Calculated properties

Q: What does r²SCAN+rVV10 give for amorphous Zn62In38 oxide (remark: a learned potential made the glass)?
A: The high-frequency dielectric constant is 4.49 and the ε(0) is 13.4.

Q: What does r²SCAN+rVV10 give for amorphous Al77Ti23 oxide (remark: a learned potential made the glass)?
A: The high-frequency dielectric constant is 3.43 and the ε(0) is 12.5.

Q: What does r²SCAN+rVV10 give for Zn–In–Ga–O glass (24.7 at.% Zn, 10.8 at.% In, 9.4 at.% Ga and 55.1 at.% O) (remark: a learned potential made the glass)?
A: The high-frequency dielectric constant is 4.14 and the ε(0) is 13.0.

Task: estimate the r²SCAN+rVV10 result for Si–Ge–O glass (18.7 at.% Si, 14.7 at.% Ge and 66.7 at.% O) (remark: a learned potential made the glass; the cells have voids).
Answer: high-frequency dielectric constant 2.36 and ε(0) 4.49